Simulation summary

NpSeO5, N_O (site 3 of 3) in a sheet, doped with 10% nitrogen; HSE06; theoretical HOMO-LUMO gap: 3.017 eV; net spin magnetisation per cell: 1 μB; largest atomic spin magnetic moment: 0.751 μB
YLaO2Te in I4mm, tetragonal; HSE06; bulk modulus B_0: 78 GPa
Na5RbAs2 in Immm, orthorhombic; HSE06; theoretical minimum direct energy gap: 0.353 eV
MnTiTe4 in P-3m1, trigonal, Sb_Te (next to 3 Ti), 1 in every 16 substituted; HSE06; DOS within ~0.4 eV of E_F: 0.331 states/eV per atom; spin polarisation of the electronic states near the Fermi level: 48.46 %; net spin magnetisation per cell: 11.87 μB; largest atomic spin magnetic moment: 4.000 μB
Ti3SrO7 in P21/m, monoclinic; LDA (remark: doubtful: it includes the strain energy of another functional's geometry); ΔE_f: -3.43 eV per atom
Cu5Rh in R32, rhombohedral; HSE12s; DOS within ~0.4 eV of E_F: 0.293 states/eV per atom
Fe2Cs4O5 in C2/c, monoclinic, Ge_Fe, 1 in every 8 substituted; HSE06 (remark: not the ground state); theoretical HOMO-LUMO gap: 1.394 eV; net spin magnetisation per cell: 34 μB; largest atomic spin magnetic moment: 3.865 μB
MgSn2Sb2 in Cmc21, (100) surface, 7.1 Å film; LDA; workfunction: 4.46 eV
InAl2NP2 in Imm2, (100) surface, 3.8 Å film; r2SCAN; surface formation energy: 0.75 J/m²
BiGaCsH in P3m1, trigonal; SevenNet-l3i5 (machine-learned potential); atomic volume: 32.7 A^3/atom
Ga2In3AlTe6 in Cm, monoclinic; r2SCAN; DOS within ~0.4 eV of E_F: 0.367 states/eV per atom; mixing energy relative to In2GaTe3 and Al2GaTe3 in the C2/m structure: -1.500 meV/atom
V2CGe in R3m, (11-20) surface, 8.8 Å film; HSE06; DOS within ~0.2 eV of E_F: 0.409 states/eV per atom